When H2 adsorbed on Mo(110) with an F precoverage of 10.7 nm⁻² (A = 1.12 nm²) is calculated with RPBE//rev-vdW-DF2 (remark: the same calculation in rev-vdW-DF2 missed its lab check on clean surfaces; an adsorbed state may be short-lived; the layer has a lower arrangement that the search missed), the surface binding energy of the adsorbate, Eb (negative if bound) is -0.13 eV.
We ran r2SCAN+rVV10 on AlMe3 adsorbed on bare zinc-blende ZnS(110) (molecularly adsorbed at 0.82 per nm²) (remark: this method missed its lab check; counts from the monomer, though the vapour can be largely dimers) and found that its adsorption energy, negative when adsorption is favourable is -1.22 eV.
We ran RPBE-D3//r2SCAN+rVV10 on HfCl4 bound to hydroxylated bixbyite-phase In2O3(111), areal density of bridging OH 3.4/nm² (molecularly adsorbed at 0.56 per nm²) (remark: not checked against measurements; at best metastable, as a reacted form is lower in r2SCAN+rVV10; a bond of the surface opens) and found that its adsorption energy, negative when adsorption is favourable is -2.12 eV.
We ran ωB97M-V//r2SCAN+rVV10 on SiMe3Cl adsorbed on hydroxylated hexagonal La2O3(0001), with 10.0 OH per nm² (molecularly adsorbed at 0.83 per nm²) (remark: not checked against measurements; one of several forms of this termination; the surface is metastable, as it has a lower form; at best metastable, as a reacted form is lower in r2SCAN+rVV10) and found that its adsorption energy, negative when adsorption is favourable is -0.63 eV.
We ran rev-vdW-DF2 on CH3CH(CH3)NCH2 on the Ni/Si-terminated (111) surface of NiSi (remark: this method missed its lab check) and found that its surface binding energy of the adsorbate, Eb (negative if bound) is -2.50 eV and its E_f [CH4(g)/NH3(g)/H2(g) reference] is 1.67 eV.
When NEtMe2 adsorbed on α-cristobalite SiO2(101) with 4.9 single silanols per nm² (molecularly adsorbed at 0.61 per nm²) is calculated with r2SCAN+rVV10 (remark: this method missed its lab check), the adsorption energy, negative when adsorption is favourable is -0.96 eV.
When HF on GaN(0001), top Ga atoms three-quarters NH2-terminated and one-quarter NH3-terminated (molecularly adsorbed at 0.95 per nm²) is calculated with ωB97M-V//r2SCAN+rVV10 (remark: not checked against measurements; the slab has an unscreened polarization field; at best metastable, as a reacted form is lower in r2SCAN+rVV10), the adsorption energy, negative when adsorption is favourable is -0.36 eV.
We ran HSE06-D3//r2SCAN+rVV10 on H2S adsorbed on bare monoclinic ZrO2(-111) (coverage 0.75 per nm², intact) (remark: not checked against measurements; at best metastable, as a reacted form is lower in r2SCAN+rVV10) and found that its adsorption energy, negative when adsorption is favourable is -0.89 eV.
We ran rev-vdW-DF2//r2SCAN+rVV10 on HfBr4 adsorbed on amorphous HfO2 with 6.7 OH per nm² (coverage 0.84 per nm², intact) (remark: not checked against measurements; one small patch, and a learned potential made the glass) and found that its adsorption energy, negative when adsorption is favourable is -2.35 eV.
We ran rev-vdW-DF2//r2SCAN+rVV10 on 1,3-dimethylimidazol-2-ylidene adsorbed on β-Si3N4(0001) with 6.0 F and 6.0 NH per nm² (molecularly adsorbed at 0.67 per nm²) (remark: not checked against measurements) and found that its adsorption energy, negative when adsorption is favourable is -0.54 eV.
When atomic Cl adsorbed on hydroxylated rutile SnO2(110), with 4.7 terminal OH and 4.7 bridging OH per nm² (at an adsorbate coverage of 0.78 per square nanometre) is calculated with HSE06-D3//r2SCAN+rVV10 (remark: not checked against measurements; depends on the slab's thickness), the adsorption energy, negative when adsorption is favourable is -0.61 eV and the adsorption energy per half Cl2 molecule consumed, free Cl2 as reference is 0.70 eV.
We ran vdW-DF2 on HfCl4 adsorbed on bare Au(111) (coverage 0.86 per nm², intact) (remark: the same calculation in r2SCAN+rVV10 missed its lab check; the real surface's reconstruction is left out) and found that its adsorption energy, negative when adsorption is favourable is -0.43 eV.
We ran vdW-DF2 on AlHMe2 adsorbed on bare NiAl(110) (molecularly adsorbed at 1.08 per nm²) (remark: the same calculation in r2SCAN+rVV10 missed its lab check; partly dissociated, with a bond stretched by over 18%; counts from the monomer, though the vapour can be largely dimers) and found that its adsorption energy, negative when adsorption is favourable is -0.96 eV.
When ScI3 on the Al/Sc-terminated (111) surface of Al3Sc is calculated with rev-vdW-DF2 (remark: this method missed its lab check), the surface binding energy of the adsorbate, Eb (negative if bound) is -3.60 eV and the ΔEf (vs. Sc(s), HI(g), H2(g)) is -7.62 eV.
We ran HSE06-D3//r2SCAN+rVV10 on Si(100)-(2×1) with one Cl on each dimer atom and adsorbed C2H6 (molecularly adsorbed at 0.85 per nm²) (remark: not checked against measurements) and found that its adsorption energy, negative when adsorption is favourable is -0.18 eV.
We ran optB88-vdW//rev-vdW-DF2 on H2 adsorbed on Rh(111) with an O precoverage of 11.9 nm⁻² (A = 1.01 nm²) (remark: the same calculation in rev-vdW-DF2 missed its lab check on clean surfaces) and found that its surface binding energy of the adsorbate, Eb (negative if bound) is -0.07 eV.